Simulation summary

[ωB97M-V//PBE0-D3(BJ)] gas-phase reaction SiMe3(NHtBu) → SiMe3(NH2) + Me2C=CH2 (remark: not checked against measurements): activation enthalpy at 298 K (one step) = 293.4 kJ/mol, Gibbs energy of activation at 298 K and 1 bar (one step) = 293 kJ/mol, Gibbs energy of activation at 500 K and 1 bar (one step) = 293 kJ/mol, Gibbs energy of activation at 700 K and 1 bar (one step) = 293 kJ/mol